Computed values

crystal, case, functional, remark, result
"Gd,F-codoped t-HfO₂ (P42/nmc) with 3.12% Gd on the cation sublattice and 1.56% F on the anion sublattice", "stress-free, one quasi-random Hf31GdO63F cell", r²SCAN+rVV10, -, effective CN of Gd 7.6; average length of bonds to Gd 2.305 Å; effective CN of Hf 6.5; average length of bonds to Hf 2.137 Å; effective CN of O 3.3; average length of bonds to O 2.140 Å
EtOH adsorbed on β-Si3N4(0001) with 6.0 OH and 6.0 NH per nm², "coverage 0.67 per nm², intact", ωB97M-V//r²SCAN+rVV10, "not checked against measurements; the surface is metastable, as it has a lower form", "E_slab+ads − E_slab − E_ads,free -0.76 eV"
wurtzite Al₀.₆₇Sc₀.₃₃N with 16.7% Y on the cation sublattice, "(0001) film at +1% biaxial strain, one quasi-random Al24Sc16Y8N48 cell", r2SCAN, not checked against measurements, lattice parameter a 3.438 Å; c-axis lattice constant 4.960 Å
alpha-quartz silicon(IV) oxide, "Au_{Si} center, net spin 1 μB at charge -2 and 0 μB at charge -3, in a metastable form at charge -2", HSE06, an unsure charge correction, mass-weighted structural difference ΔQ = (Σ mi ΔR_i²)^½ between charge states -2 and -3 6.90 amu^½ Å; maximum displacement of any atom between the q = -2 and q = -3 geometries 0.72 Å
oxygen vacancy near the a-HfO₂/a-Al₂O₃ interface, "0.3 Å into the amorphous Al2O3 from interface 2, at a site bonded to 1 Al + 2 Hf, Fermi level at the VBM of amorphous HfO2, against O2 molecules", r2SCAN, one site in one model; not checked against measurements, E_form(q = +1) 3.81 eV; E_form(q = 0) 6.44 eV
gas-phase reaction Ga(acac)3 + H2O → Ga(OH)(acac)2 + Hacac, acac: acetylacetonato, r²SCAN-D4//PBE0-D3(BJ), not checked against measurements, enthalpy change of the reaction at 298 K 61.8 kJ/mol
F on O's site in a stack of monoclinic HfO₂(001) between TaC(001) electrodes, "8.9 Å from the electrode's outer plane at interface 1, in the monoclinic HfO2, at a site bonded to 3 Hf, 7.5×10¹³ per cm²", r2SCAN, one site in one model, "defect charge state q at the Fermi level of the electrode 1 e; number of electrons transferred from the defect to the electrode (Bader) 0.33; Bader effective charge of the F atom (negative = electrons gained) -0.81 e; d(F–Hf), shortest bond of the F atom 2.16 Å"
bare TiN(100) slab, "reaction [C2H3O2]* + MoOCl4 → Cl* + [C2H3O2]MoOCl3* at a full inhibitor layer of acetic acid (bound by AcOH → C2H3O2* + ½ H2; 5.6 per nm²), 1.78 nm² cell, gas at 10 Pa", transition-state theory on rev-vdW-DF2//r²SCAN+rVV10, "not checked against measurements; an unconfirmed saddle; each molecule is taken to wait as the bound ion; the adsorbed precursor is ionized, so this holds only at about one per cell; with estimated vibrations", "Ea(from adsorbed state, 400 °C) in the Arrhenius rate law 2.31 eV; log10 of the surface reaction rate constant relative to the adsorbed state, k in s⁻¹, T = 400 °C -6.4; log10 of the forward rate per site in s⁻¹ at 400 °C, ignoring the reverse reaction -7.2"